formula, functional, remark, adatom jump rate per path on the terrace at 25 °C [s⁻¹], adatom jump rate per path on the terrace at 100 °C [s⁻¹], adatom jump rate per path on the terrace at 250 °C [s⁻¹], adatom jump rate per path on the terrace at 400 °C [s⁻¹]
isolated Cu adatom at an Al-alloyed close-packed step edge on Cu(100) (Al in alternate edge sites), transition-state theory on RPBE with r²SCAN+rVV10's prefactor, the same calculation in r2SCAN+rVV10 missed its lab check on barriers; the added element's arrangement is assumed, 8400, 460000, 4.3e+07, 5.4e+08